- SiGe (space group F-43m), recoiling Ge atom, bonded to 4 Si, 144-atom cell at 0 K, kicked along [1 0.08 0.09], 55° from pointing at a bonded neighbour, on a line that passes 1.4 Å from the Si atom 4.4 Å ahead, one trajectory after a recoil of 20.6 eV: r2SCAN molecular dynamics ΔE<sub>pot</sub> at 667.76 fs (relative to the pristine crystal) 11.28 eV
- aluminum oxide, Al recoil, corundum-type, single 29.7 eV recoil event in a cell of 190 atoms at 0 K, primary knock-on atom bonded to 6 O, launched ~3° from directly away from one bonded neighbour and 14° from directly towards another, 61° from [0001], aimed to miss the O atom 1.9 Å ahead by 0.5 Å: HSE06 on r2SCAN geometries (remark: not checked against measurements) max. PE over trajectory frames (perfect lattice taken as zero) 24.02 eV
- magnesium oxide (space group Fm-3m), O recoil, one simulation of a primary knock-on atom with 6 bonds to magnesium, 0 K cell of 184 atoms, launched with 74 eV roughly 3° off [211] and 33° from head-on toward a bonded neighbor, launch line passing 1.1 Å from the magnesium atom 1.8 Å ahead: r2SCAN molecular dynamics (remark: the pseudopotentials are a few % off in the closest collision) ΔE<sub>pot</sub> at 2.64 fs (relative to the pristine crystal) 5.09 eV, ΔE<sub>pot</sub> at 3.79 fs (relative to the pristine crystal) 11.74 eV, ΔE<sub>pot</sub> at 5.81 fs (relative to the pristine crystal) 19.37 eV, ΔE<sub>pot</sub> at 8.47 fs (relative to the pristine crystal) 15.43 eV, ΔE<sub>pot</sub> at 12.22 fs (relative to the pristine crystal) 34.56 eV, ΔE<sub>pot</sub> at 18.35 fs (relative to the pristine crystal) 25.79 eV
- silicon (space group Fd-3m), Si recoil, PKA coordinated by 4 Si, 144-atom supercell, 0 K, recoil direction [-0.04 -0.73 1], 35° from the direction to a bonded neighbor, impact parameter 0.6 Å with the Si atom 3.8 Å ahead, single trajectory, PKA energy 27.1 eV: r2SCAN molecular dynamics ΔE<sub>pot</sub> at 37.71 fs (relative to the pristine crystal) 13.57 eV, ΔE<sub>pot</sub> at 54.8 fs (relative to the pristine crystal) 17.65 eV, ΔE<sub>pot</sub> at 84.35 fs (relative to the pristine crystal) 22.05 eV
- Si3N4, recoiling N atom, β-Si3N4 structure, off the threefold axes, bonded to 3 Si, 182-atom cell at 0 K, kicked about 3° off [-1010], 55° from pointing at a bonded neighbour, on a line that passes 0.5 Å from the N atom 4.1 Å ahead, one trajectory after a recoil of 17.2 eV: RPBE on r2SCAN geometries (remark: not checked against measurements) max. PE over trajectory frames (perfect lattice taken as zero) 13.66 eV